Relaxed structures from a DFT study of interstitial H near the interface of Hf0.5Zr0.5O2/SiO2 on Si(001)

They can include metastable forms and reference structures, such as a clean host or a free molecule. Learned potentials proposed many of the starting structures, and made any amorphous part.

A periodic cell (H5Hf17O130Si122Zr16, charge -1), relaxed in r2SCAN:
290
Lattice="10.8885 0 0 0 10.8885 0 1.0861 -0.355 38.0228" pbc="T T T"
O 2.862 2.741 0.168
O 8.325 8.126 0.233
Si 4.039 3.87 0.291
Si 9.471 9.28 0.276
Si 1.599 1.739 0.419
Si 2.019 7.058 0.38
Si 4.12 9.402 0.431
Si 7.213 6.976 0.511
Si 7.517 1.807 0.573
Si 9.192 3.587 0.611
Si 0.254 8.155 1.548
Si 2.837 0.064 1.623
Si 8.493 0.032 1.724
Si 5.683 2.794 1.659
Si 3.037 5.474 1.731
Si 8.321 5.39 1.811
Si 5.644 8.202 1.756
Si 0.11 2.77 1.86
Si 4.282 1.389 2.984
Si 9.798 6.803 3.007
Si 1.541 9.539 3.006
Si 1.569 4.165 3.077
Si 4.351 6.813 3.14
Si 7.044 9.583 3.057
Si 9.792 1.304 3.204
Si 6.936 4.111 3.169
Si 5.637 0.035 4.393
Si 2.937 2.747 4.385
Si 2.92 8.198 4.397
Si 8.414 8.174 4.378
Si 8.357 2.713 4.452
Si 0.224 5.496 4.45
Si 5.654 5.475 4.545
Si 0.266 10.843 4.501
Si 1.615 1.379 5.798
Si 6.988 1.37 5.794
Si 4.258 4.088 5.812
Si 9.741 4.099 5.787
Si 7.067 6.844 5.815
Si 1.576 6.852 5.793
Si 9.744 9.505 5.806
Si 4.293 9.55 5.774
Si 8.369 0.002 7.125
Si 0.22 2.733 7.143
Si 2.917 5.478 7.147
Si 5.669 8.197 7.149
Si 2.957 0.024 7.171
Si 5.642 2.736 7.15
Si 8.399 5.456 7.175
Si 0.212 8.164 7.175
Si 4.32 1.384 8.537
Si 9.723 1.366 8.49
Si 1.567 4.12 8.504
Si 7.004 4.088 8.511
Si 4.301 6.814 8.506
Si 1.576 9.534 8.513
Si 7.034 9.552 8.517
Si 9.75 6.813 8.551
Si 11.061 -0.017 9.845
Si 5.699 0.028 9.883
Si 8.351 2.711 9.867
Si 2.958 2.789 9.851
Si 5.654 5.45 9.878
Si 11.102 5.445 9.9
Si 2.955 8.184 9.872
Si 8.372 8.181 9.892
Si 1.565 1.385 11.09
Si 9.686 4.088 11.213
Si 1.589 6.823 11.234
Si 6.995 6.82 11.24
Si 4.36 9.539 11.214
Si 7.03 1.362 11.304
Si 4.321 4.107 11.289
Si 9.709 9.54 11.284
Si 2.973 0.09 12.416
Si 11.06 2.656 12.451
Si 2.967 5.515 12.622
Si 8.343 5.466 12.596
Si 11.112 8.174 12.596
Si 8.33 -0.037 12.716
Si 5.68 2.731 12.677
Si 5.684 8.183 12.651
Si 1.529 4.041 13.727
Si 1.674 9.61 13.755
Si 4.281 1.312 13.953
Si 9.784 1.326 13.95
Si 7.013 4.126 14.048
Si 9.736 6.819 13.957
Si 4.258 6.916 14.065
Si 7.003 9.482 14.179
Si 2.622 2.518 15.086
Si 10.943 5.184 15.096
Si 0.558 0.178 15.18
Si 8.722 2.97 15.212
Si 3.277 8.767 15.234
Si 5.847 5.763 15.344
Si 5.092 10.399 15.264
Si 8.243 7.849 15.491
O 1.566 1.387 15.62
O 9.847 4.082 15.686
O 7.06 6.765 15.778
H 0.854 5.811 16.169
O 3.048 3.343 16.414
O 8.149 2.202 16.528
O 11.195 10.226 16.564
H 5.367 -0.057 16.664
O 5.107 5.411 16.746
O 2.476 8.623 16.682
O 8.908 8.107 16.97
Si 1.283 9.344 17.547
O 6.465 3.569 17.927
Si 7.842 2.722 18.039
Si 2.576 3.385 17.969
O 10.017 5.913 17.967
O 1.051 3.981 18.064
Si 5.298 4.665 18.166
Si 9.78 7.501 18.221
O 11.224 8.233 18.231
O 9.217 3.474 18.5
O 2.66 1.895 18.554
O 3.807 4.213 18.648
Si 10.488 4.503 18.647
O 1.982 10.259 18.67
O 7.445 1.493 18.973
O 5.905 5.603 19.329
Si 2.068 0.752 19.523
O 9.009 7.728 19.643
O 11.447 1.242 19.878
O 6.635 10.071 19.973
O 10.718 4.767 20.208
Si 7.531 0.516 20.255
O 9.13 0.215 20.408
Si 6.346 5.218 20.849
O 2.943 0.577 20.854
Si 10.382 0.993 21.049
O 7.801 4.556 21.053
Si 9.198 8.001 21.249
Hf 5.932 8.841 21.346
O 4.091 8.171 21.412
O 5.282 4.139 21.465
O 7.103 1.196 21.642
O 6.341 6.668 21.581
O 10.402 8.94 21.574
O 3.243 5.717 21.681
Zr 9.684 4.456 21.817
O 10.009 2.388 21.859
O 7.857 8.578 22.046
O 9.339 6.591 22.101
O 2.828 3.132 22.168
Si 3.879 4.342 22.219
O 1.599 7.682 22.161
O 11.041 0.269 22.343
Si 3.108 7.222 22.276
O 5.346 10.269 22.629
Hf 3.172 0.982 22.781
O 11.26 4.773 23.128
Zr 0.766 9.202 23.125
O 2.636 9.964 23.327
Zr 7.575 6.672 23.377
Hf 6.596 0.89 23.539
O 4.881 1.952 23.53
O 1.611 1.785 23.758
Hf 10.436 1.554 23.94
O 3.841 4.544 23.893
O 6.424 5.047 23.872
O 3.52 7.23 23.908
O 8.41 2.004 24.017
O 8.827 4.88 23.952
Hf 1.823 3.813 24.144
O 5.954 7.681 24.172
Zr 4.6 9.316 24.455
Zr 10.418 6.022 24.728
O 11.468 7.845 24.704
O 10.614 -0.222 24.8
O 8.758 7.479 24.83
O 6.505 10.204 24.88
Hf 4.981 5.975 24.997
O 3.772 0.364 25.135
Zr 7.478 3.635 25.07
O 10.978 3.07 25.258
O 1.382 5.465 25.418
H 8.705 9.738 25.417
O 6.509 1.76 25.522
Zr 4.467 2.306 25.671
O 2.638 3.091 25.936
O 5.554 4.088 26.023
O 3.489 8.667 26.039
Hf 2.024 7.282 26.133
O 6.702 6.313 26.362
O 8.708 9.731 26.387
O 3.705 6.066 26.558
O 9.857 6.013 26.651
Hf 8.326 7.554 26.845
Zr 6.475 -0.181 26.866
Hf 10.663 10.543 26.859
O 1.539 0.814 26.955
O 7.987 3.765 26.968
O 1.226 9.116 27.011
Zr 3.171 10.421 27.022
O 9.981 1.53 27.131
Hf 0.933 2.75 27.176
O 4.72 1.149 27.407
O 6.779 8.799 27.693
Zr 6.491 4.978 27.933
O 1.756 6.798 28.137
O 9.914 7.922 28.169
O 7.28 1.174 28.264
O 10.402 3.935 28.279
O 2.251 3.75 28.408
Hf 8.86 2.52 28.451
O 4.88 3.812 28.598
Zr 3.354 5.478 28.567
O 8.052 6.149 28.602
Hf 9.993 5.865 28.834
O 5.189 6.491 28.884
O 10.547 10.36 28.941
O 2.732 9.684 29.018
Zr 11.653 8.533 29.088
Zr 5.605 1.983 29.212
Hf 5.846 8.356 29.432
O 0.905 1.868 29.474
O 7.287 3.51 29.475
O 5.387 10.441 29.531
O 3.765 1.507 29.997
Hf 2.354 2.951 30.289
O 11.045 6.943 30.264
O 9.229 1.902 30.365
O 2.881 5.121 30.466
O 7.403 8.17 30.51
Hf 3.652 10.368 30.582
Zr 10.859 0.51 30.682
O 9.547 4.685 30.834
O 4.514 8.533 31.018
O 11.711 9.387 31.011
O 5.841 2.55 31.335
Zr 7.906 3.271 31.48
O 1.976 0.873 31.691
O 1.048 3.693 31.743
Si 10.578 4.514 32.053
Si 7.707 8.434 32.065
O 3.493 3.382 32.173
O 7.094 4.994 32.179
Hf 11.148 7.871 32.246
O 2.405 7.242 32.337
O 9.874 0.172 32.432
O 9.164 7.889 32.381
O 7.457 9.998 32.385
Si 4.836 2.621 32.608
Zr 2.511 5.198 32.55
O 11.224 5.82 32.744
O 7.773 1.75 32.763
O 3.226 9.857 32.782
O 6.507 7.642 32.92
Si 8.385 0.289 33.03
O 4.285 1.139 33.013
Hf 4.074 7.98 33.031
Si 2.769 0.494 33.072
O 4.743 5.974 33.057
O 9.771 3.604 33.172
Si 6.388 5.98 33.208
O 5.437 3.35 33.947
O 11.224 8.731 34.048
O 1.948 0.796 34.403
O 2.441 5.236 34.529
O 7.199 5.85 34.626
O 8.219 0.078 34.654
Si 9.99 3.45 34.819
O 3.428 7.658 34.915
O 11.513 2.893 35.177
O 8.802 2.519 35.37
O 3.486 2.571 35.444
O 9.649 4.919 35.397
O 9.279 7.476 35.371
Si 1.963 1.967 35.527
Si 5.11 2.834 35.467
Si 2.463 6.495 35.537
Si 10.775 8.156 35.47
O 6.194 1.611 35.644
Si 8.502 6.07 35.577
Si 7.803 1.266 35.658
O 11.847 7.013 35.876
O 5.435 3.843 36.718
O 10.809 9.251 36.71
O 1.875 1.276 36.999
O 2.905 5.912 37.001
O 7.88 6.004 37.083
O 8.152 0.797 37.162
H 5.859 9.618 37.246
H 10.774 3.663 37.312
O 4.12 7.914 37.987

A periodic cell (H5Hf17O130Si122Zr16, charge +1), relaxed in r2SCAN:
290
Lattice="10.8885 0 0 0 10.8885 0 1.0861 -0.355 38.0228" pbc="T T T"
O 2.839 2.734 0.107
O 8.311 8.101 0.175
Si 4.02 3.86 0.259
Si 9.444 9.267 0.276
Si 1.589 1.73 0.423
Si 2.005 7.066 0.396
Si 4.105 9.397 0.412
Si 7.19 6.964 0.492
Si 7.502 1.797 0.592
Si 9.178 3.578 0.6
Si 0.238 8.162 1.549
Si 2.833 0.061 1.613
Si 5.665 2.799 1.645
Si 8.485 0.023 1.73
Si 3.036 5.469 1.715
Si 5.634 8.203 1.737
Si 0.103 2.775 1.85
Si 8.312 5.39 1.791
Si 4.273 1.393 2.974
Si 9.784 6.803 2.997
Si 1.534 9.545 2.999
Si 1.565 4.169 3.066
Si 4.35 6.812 3.125
Si 7.033 9.578 3.05
Si 9.792 1.305 3.196
Si 6.927 4.115 3.154
Si 5.635 0.044 4.381
Si 8.355 2.72 4.435
Si 2.934 2.755 4.375
Si 0.223 5.505 4.437
Si 2.92 8.202 4.38
Si 8.41 8.179 4.371
Si 0.269 -0.034 4.495
Si 5.657 5.483 4.534
Si 1.617 1.391 5.79
Si 6.989 1.379 5.779
Si 4.26 4.098 5.799
Si 9.741 4.108 5.77
Si 1.578 6.863 5.779
Si 7.068 6.852 5.807
Si 9.745 9.515 5.793
Si 4.292 9.559 5.759
Si 8.376 0.019 7.11
Si 5.648 2.749 7.135
Si 0.226 2.75 7.13
Si 2.925 5.495 7.131
Si 5.674 8.213 7.136
Si 2.965 0.037 7.158
Si 8.407 5.469 7.163
Si 0.22 8.181 7.16
Si 4.33 1.398 8.523
Si 9.729 1.386 8.475
Si 1.577 4.14 8.486
Si 7.011 4.104 8.495
Si 4.308 6.833 8.493
Si 9.761 6.83 8.535
Si 1.584 9.551 8.499
Si 7.044 9.57 8.499
Si 11.073 0.006 9.828
Si 2.973 2.812 9.83
Si 5.716 0.048 9.867
Si 8.362 2.736 9.851
Si 5.668 5.472 9.861
Si 11.12 5.471 9.882
Si 2.969 8.208 9.859
Si 8.387 8.205 9.873
Si 1.578 1.413 11.067
Si 9.7 4.12 11.19
Si 1.605 6.848 11.221
Si 7.013 6.844 11.22
Si 4.381 9.56 11.199
Si 7.045 1.386 11.288
Si 4.337 4.129 11.269
Si 9.722 9.566 11.266
Si 3.001 0.13 12.387
Si 11.072 2.689 12.424
Si 2.989 5.538 12.603
Si 8.372 5.505 12.58
Si 5.71 8.202 12.637
Si 11.129 8.207 12.578
Si 8.349 -0.007 12.7
Si 5.701 2.761 12.66
Si 1.537 4.075 13.7
Si 1.704 9.645 13.715
Si 4.3 1.351 13.938
Si 9.802 1.365 13.93
Si 7.05 4.154 14.023
Si 9.757 6.863 13.955
Si 4.294 6.92 14.053
Si 7.024 9.516 14.163
Si 0.592 0.224 15.127
Si 2.634 2.561 15.056
Si 10.963 5.222 15.079
Si 8.757 3.015 15.2
Si 3.313 8.785 15.173
Si 5.109 10.428 15.237
Si 5.902 5.78 15.33
Si 8.26 7.896 15.489
O 1.592 1.425 15.626
O 9.873 4.126 15.705
O 7.088 6.804 15.797
H 0.865 5.843 16.167
O 3.05 3.435 16.374
O 8.184 2.272 16.544
O 11.206 10.242 16.502
H 5.366 -0.046 16.648
O 2.506 8.622 16.628
O 5.219 5.366 16.756
O 8.904 8.165 17.001
Si 1.31 9.361 17.446
Si 2.6 3.465 17.921
O 10.018 5.987 18.032
Si 7.924 2.749 18.06
O 6.492 3.507 18.089
O 1.092 4.08 18.099
Si 5.352 4.65 18.181
Si 9.818 7.583 18.213
O 11.274 8.275 18.205
O 2.646 1.957 18.472
O 9.265 3.546 18.544
O 2.008 10.286 18.574
O 3.842 4.24 18.653
Si 10.526 4.579 18.662
O 7.691 1.483 19.013
Si 2.059 0.785 19.378
O 5.94 5.611 19.359
O 9.145 7.878 19.7
O 11.429 1.256 19.795
O 6.74 10.169 20.084
O 10.754 4.824 20.246
Si 7.597 0.642 20.367
O 2.953 0.6 20.712
O 9.156 0.318 20.779
Si 6.368 5.235 20.875
Si 10.53 1.08 21.104
O 7.833 4.627 21.166
Si 9.281 8.074 21.301
Hf 6.053 8.825 21.321
O 5.28 4.18 21.509
O 6.313 6.7 21.597
O 6.981 1.41 21.652
O 3.278 5.832 21.784
O 10.348 9.103 21.837
O 10.199 2.466 21.948
Zr 9.751 4.535 21.854
O 4.178 8.338 22.006
O 2.792 3.232 22.098
O 9.428 6.661 22.127
O 7.885 8.554 22.063
Si 3.875 4.399 22.239
O 11.464 0.428 22.297
O 1.624 7.846 22.259
Si 3.065 7.261 22.476
Hf 2.843 1.169 22.585
O 5.719 10.14 22.763
O 11.303 4.892 23.224
Zr 0.776 9.355 23.27
Zr 7.622 6.704 23.385
Hf 6.598 0.951 23.531
O 2.717 10.202 23.575
O 4.54 1.639 23.674
O 1.588 1.996 23.901
O 3.875 4.527 23.927
O 6.449 5.081 23.876
Hf 10.448 1.725 24.023
O 8.48 2.26 23.961
O 8.874 5.016 23.97
O 3.378 7.224 24.148
Zr 4.482 9.203 24.19
Hf 1.831 3.977 24.31
O 5.937 7.686 24.258
H 8.735 10.281 24.5
O 7.795 10.513 24.559
O 10.6 -0.147 24.745
Zr 10.443 6.136 24.815
O 11.511 7.975 24.818
O 8.764 7.519 24.867
Zr 7.564 3.762 25.078
Hf 5.046 5.983 25.085
O 6.527 1.942 25.365
O 10.946 3.182 25.384
O 5.414 10.546 25.354
O 1.409 5.593 25.551
Zr 4.504 2.428 25.656
O 2.648 3.142 26.023
O 5.527 4.123 26.06
Hf 2.161 7.412 26.194
O 3.593 8.956 26.171
O 6.771 6.228 26.375
O 3.795 6.165 26.631
Zr 7.01 10.576 26.582
O 9.793 5.957 26.684
O 8.838 9.613 26.675
Hf 8.363 7.548 26.897
Hf 10.66 10.448 26.859
O 1.639 0.756 26.95
O 7.958 3.727 27.02
O 9.978 1.449 27.087
O 1.264 9.093 27.135
O 4.427 1.274 27.301
Hf 0.938 2.688 27.265
O 6.638 8.763 27.505
Zr 3.171 10.446 27.486
Zr 6.497 4.949 27.991
O 7.162 1.077 28.085
O 1.901 6.891 28.21
O 10.341 3.833 28.31
O 9.896 7.769 28.271
Hf 8.829 2.425 28.421
O 2.175 3.768 28.467
O 4.838 3.77 28.567
Zr 3.318 5.465 28.631
O 7.984 6.126 28.702
Hf 9.914 5.745 28.938
O 5.181 6.437 28.943
O 10.502 10.307 28.925
O 4.894 10.228 29.023
Zr 5.514 1.985 29.106
Zr 11.556 8.435 29.179
Hf 5.762 8.323 29.324
O 2.4 9.788 29.281
O 0.889 1.8 29.436
O 7.23 3.382 29.44
O 3.739 1.444 29.968
O 9.158 1.796 30.317
Hf 2.305 2.896 30.322
O 11.07 6.753 30.288
O 7.345 8.349 30.39
O 2.932 5.032 30.51
Zr 10.795 0.423 30.685
Hf 3.596 10.364 30.691
O 9.482 4.594 30.845
O 4.556 8.6 31.004
O 11.448 9.276 31.075
O 5.768 2.432 31.264
Zr 7.837 3.162 31.488
O 1.912 0.776 31.675
O 0.991 3.625 31.721
Si 7.639 8.387 31.981
Si 10.515 4.424 32.073
O 7.007 4.878 32.138
O 3.422 3.256 32.192
O 2.37 7.149 32.307
O 9.064 7.741 32.267
Hf 11.048 7.75 32.315
O 9.817 0.169 32.434
O 7.423 9.92 32.429
Si 4.784 2.489 32.573
Zr 2.475 5.11 32.604
O 7.673 1.658 32.745
O 11.169 5.708 32.794
O 6.435 7.542 32.771
O 3.082 9.743 32.779
O 4.221 0.97 32.878
Hf 4.025 7.89 33.032
Si 8.337 0.224 33.066
Si 2.67 0.392 33.091
O 4.689 5.888 33.056
O 9.699 3.499 33.159
Si 6.342 5.901 33.167
O 5.401 3.201 33.899
O 11.121 8.704 34.033
O 1.879 0.736 34.409
O 2.416 5.196 34.552
O 7.165 5.823 34.568
O 8.189 0.029 34.678
Si 9.929 3.389 34.828
O 3.392 7.612 34.887
O 11.465 2.844 35.145
O 9.592 4.877 35.349
O 9.23 7.437 35.333
O 3.442 2.503 35.378
O 8.73 2.472 35.361
Si 1.913 1.924 35.536
Si 5.069 2.757 35.457
Si 10.711 8.133 35.482
O 6.143 1.528 35.647
Si 8.452 6.033 35.561
Si 2.423 6.467 35.56
Si 7.755 1.208 35.696
O 11.801 6.987 35.824
O 5.402 3.807 36.658
O 10.778 9.235 36.693
O 1.844 1.248 37.001
O 2.862 5.91 37.013
O 7.836 5.98 37.059
O 8.125 0.759 37.186
H 5.837 9.607 37.218
H 10.738 3.638 37.286
O 4.103 7.91 37.956

A periodic cell (H5Hf17O130Si122Zr16, charge +1), relaxed in r2SCAN:
290
Lattice="10.8885 0 0 0 10.8885 0 1.0861 -0.355 38.0228" pbc="T T T"
O 2.858 2.735 0.118
O 8.326 8.114 0.182
Si 4.034 3.863 0.287
Si 9.463 9.277 0.272
Si 1.597 1.74 0.417
Si 2.009 7.06 0.395
Si 4.109 9.393 0.415
Si 7.209 6.976 0.504
Si 7.516 1.809 0.576
Si 9.188 3.587 0.602
Si 2.834 0.06 1.611
Si 0.247 8.161 1.551
Si 8.489 0.029 1.719
Si 5.678 2.792 1.654
Si 3.037 5.47 1.727
Si 5.64 8.205 1.743
Si 8.32 5.393 1.801
Si 0.11 2.776 1.851
Si 4.278 1.387 2.977
Si 9.793 6.804 3.004
Si 1.54 9.543 3.003
Si 1.568 4.166 3.075
Si 4.354 6.813 3.132
Si 7.041 9.581 3.05
Si 9.794 1.305 3.195
Si 6.936 4.113 3.161
Si 5.638 0.038 4.386
Si 2.938 2.748 4.38
Si 8.36 2.716 4.443
Si 0.225 5.5 4.446
Si 2.923 8.2 4.389
Si 8.413 8.177 4.374
Si 0.267 -0.039 4.498
Si 5.657 5.478 4.539
Si 1.618 1.384 5.795
Si 6.992 1.373 5.786
Si 4.262 4.092 5.805
Si 9.744 4.102 5.78
Si 7.069 6.848 5.811
Si 1.58 6.856 5.788
Si 9.745 9.51 5.8
Si 4.296 9.553 5.768
Si 8.373 0.008 7.12
Si 0.226 2.741 7.139
Si 5.649 2.742 7.142
Si 2.923 5.483 7.141
Si 5.674 8.203 7.144
Si 2.963 0.03 7.166
Si 8.405 5.462 7.169
Si 0.217 8.171 7.168
Si 4.328 1.392 8.53
Si 9.729 1.373 8.483
Si 1.575 4.127 8.5
Si 7.011 4.095 8.504
Si 4.307 6.821 8.5
Si 9.758 6.82 8.544
Si 1.582 9.54 8.506
Si 7.04 9.558 8.513
Si 11.07 -0.009 9.838
Si 2.971 2.797 9.845
Si 5.708 0.039 9.877
Si 8.361 2.72 9.859
Si 5.663 5.459 9.87
Si 11.113 5.457 9.894
Si 2.963 8.193 9.865
Si 8.382 8.189 9.888
Si 1.578 1.391 11.082
Si 9.698 4.098 11.205
Si 1.599 6.834 11.229
Si 7.004 6.827 11.235
Si 4.366 9.55 11.206
Si 7.042 1.372 11.297
Si 4.334 4.117 11.284
Si 9.721 9.549 11.279
Si 2.981 0.098 12.416
Si 11.078 2.669 12.44
Si 2.981 5.529 12.615
Si 8.356 5.474 12.59
Si 5.695 8.199 12.639
Si 11.125 8.187 12.595
Si 8.345 -0.024 12.708
Si 5.696 2.743 12.672
Si 1.544 4.054 13.72
Si 1.685 9.619 13.767
Si 4.297 1.324 13.945
Si 9.807 1.337 13.938
Si 7.035 4.131 14.049
Si 9.748 6.829 13.952
Si 4.27 6.935 14.056
Si 7.016 9.499 14.167
Si 2.639 2.529 15.072
Si 10.958 5.195 15.086
Si 0.578 0.201 15.183
Si 8.759 2.98 15.203
Si 3.299 8.786 15.239
Si 5.87 5.787 15.315
Si 5.11 10.415 15.259
Si 8.251 7.866 15.473
O 1.585 1.408 15.638
O 9.871 4.095 15.718
O 7.076 6.781 15.799
H 0.866 5.822 16.167
O 3.07 3.349 16.416
O 8.225 2.188 16.54
O 11.221 10.272 16.596
H 5.384 -0.042 16.662
O 5.113 5.433 16.723
O 2.512 8.665 16.715
O 8.919 8.137 16.97
Si 1.307 9.38 17.553
O 6.457 3.533 17.859
Si 7.861 2.739 18.009
Si 2.594 3.401 17.955
O 10.04 5.948 17.988
O 1.063 3.986 18.087
Si 5.31 4.645 18.101
Si 9.803 7.54 18.195
O 11.241 8.273 18.257
O 9.195 3.53 18.544
O 2.686 1.923 18.586
O 3.826 4.233 18.647
Si 10.499 4.526 18.622
O 1.987 10.272 18.73
O 7.466 1.558 19.018
O 5.982 5.543 19.283
Si 2.082 0.783 19.534
O 9.032 7.756 19.649
O 0.577 1.296 19.909
O 6.659 10.134 20.015
O 10.732 4.786 20.207
Si 7.542 0.598 20.293
O 9.132 0.279 20.487
Si 6.337 5.207 20.812
O 2.946 0.624 20.896
Si 10.407 1.054 21.076
Si 9.22 8.026 21.234
O 7.798 4.676 21.255
Hf 5.982 8.86 21.321
O 5.256 4.16 21.447
O 6.277 6.696 21.496
O 10.36 9.021 21.621
O 7.092 1.259 21.692
O 3.267 5.789 21.71
Zr 9.773 4.498 21.828
O 10.039 2.436 21.92
O 4.139 8.282 21.946
O 7.844 8.565 22.04
O 9.393 6.645 22.131
O 2.833 3.171 22.222
Si 3.881 4.387 22.237
O 1.549 7.705 22.192
O 11.083 0.327 22.366
Si 3.023 7.211 22.422
O 5.411 10.316 22.612
Hf 3.166 1.068 22.8
Zr 0.72 9.27 23.144
O 11.305 4.794 23.188
Zr 7.521 6.551 23.22
O 2.61 9.999 23.328
Hf 6.588 0.896 23.575
O 4.899 1.977 23.624
O 1.617 1.811 23.809
O 6.431 4.978 23.833
O 3.838 4.621 23.897
Hf 10.445 1.566 23.983
O 8.425 2.019 24.046
O 8.842 4.969 24.007
O 3.342 7.227 24.095
O 5.896 7.593 24.065
Hf 1.867 3.818 24.232
Zr 4.46 9.216 24.172
H 8.793 8.566 24.575
O 11.455 7.867 24.721
Zr 10.474 6.049 24.769
O 8.664 7.63 24.787
O 10.571 10.626 24.775
O 6.32 10.15 24.906
Hf 5.048 5.938 25.04
O 3.769 0.325 25.135
Zr 7.534 3.644 25.084
O 10.998 3.087 25.307
O 1.395 5.493 25.506
O 6.592 1.688 25.596
Zr 4.555 2.215 25.816
O 2.714 3.03 25.968
O 5.601 4.045 25.985
Hf 2.165 7.335 26.076
O 3.728 8.767 26.095
O 6.747 6.27 26.352
O 3.772 6.053 26.562
O 9.733 6.057 26.61
O 8.639 9.715 26.592
Zr 6.83 -0.241 26.815
O 1.468 0.781 26.89
O 1.267 9.118 26.934
Hf 10.543 10.456 26.855
O 8.007 3.752 26.987
Hf 8.268 7.587 26.976
Zr 3.037 10.468 26.986
O 9.938 1.475 27.117
Hf 0.931 2.722 27.223
O 4.744 0.855 27.42
O 6.514 8.801 27.65
Zr 6.492 4.902 27.96
O 1.892 6.872 28.101
O 10.398 3.943 28.249
O 9.943 7.9 28.172
O 7.31 1.125 28.251
O 2.242 3.762 28.396
Hf 8.889 2.509 28.48
O 4.906 3.622 28.474
Zr 3.352 5.468 28.572
O 8.019 6.183 28.628
Hf 9.962 5.852 28.874
O 5.218 6.392 28.913
O 10.609 10.328 28.93
O 2.778 9.702 28.963
Zr 0.83 8.507 29.08
Zr 5.618 1.857 29.296
O 0.903 1.865 29.409
O 7.296 3.467 29.479
Hf 5.75 8.327 29.494
O 5.416 10.472 29.751
O 3.721 1.494 29.951
O 11.107 6.902 30.212
Hf 2.344 2.952 30.29
O 9.262 1.888 30.363
O 2.918 5.082 30.455
O 7.365 8.185 30.463
Hf 3.605 10.363 30.619
Zr 10.882 0.487 30.682
O 9.542 4.696 30.796
O 4.395 8.465 30.982
O 0.894 9.357 30.985
O 5.825 2.521 31.329
Zr 7.907 3.256 31.516
O 1.96 0.865 31.678
O 1.028 3.685 31.713
Si 10.563 4.514 32.033
Si 7.707 8.402 32.031
O 3.475 3.351 32.161
O 7.063 4.966 32.155
O 9.172 7.842 32.273
Hf 11.164 7.863 32.261
O 9.873 0.117 32.386
O 2.39 7.21 32.354
O 7.467 9.955 32.382
Si 4.818 2.594 32.614
Zr 2.508 5.173 32.583
O 7.777 1.699 32.714
O 11.213 5.813 32.724
O 3.192 9.836 32.775
O 6.497 7.608 32.863
Si 8.392 0.245 33.027
O 4.267 1.098 32.965
Si 2.744 0.478 33.082
O 9.734 3.603 33.129
O 4.723 5.956 33.054
Hf 4.047 7.956 33.07
Si 6.371 5.956 33.201
O 5.432 3.322 33.932
O 11.183 8.733 34.025
O 1.916 0.785 34.394
O 2.427 5.22 34.531
O 8.231 0.065 34.641
O 7.183 5.838 34.602
Si 9.97 3.444 34.803
O 3.396 7.635 34.912
O 11.499 2.891 35.123
O 8.773 2.512 35.312
O 9.632 4.921 35.348
O 9.247 7.477 35.319
O 3.474 2.554 35.391
Si 1.946 1.966 35.525
Si 5.102 2.811 35.471
Si 10.737 8.157 35.465
O 6.185 1.581 35.609
Si 8.484 6.067 35.57
Si 2.427 6.477 35.56
Si 7.796 1.251 35.657
O 11.804 6.993 35.818
O 5.434 3.829 36.696
O 10.802 9.246 36.69
O 1.86 1.284 36.987
O 2.86 5.907 37.01
O 8.16 0.803 37.149
O 7.873 5.997 37.067
H 5.84 9.606 37.222
H 10.748 3.647 37.287
O 4.113 7.9 37.957
